crystal, system, functional, remark, ⁶⁷Zn C_Q [MHz]
amorphous InGaZnO4 generated with a cooling rate of 3 K/ps, "Zn atom (bonded to 4 O; 3.47 Å from the defect) at interstitial H (charge -1; as H on metal; nearest metals Zn at 1.7 Å, In at 1.8 Å, In at 2.8 Å, Ga at 3.3 Å and Zn at 3.5 Å)", HSE06 on r²SCAN geometries, such values missed their lab check; a learned potential made the glass; usually not the lowest form at this charge, 10.4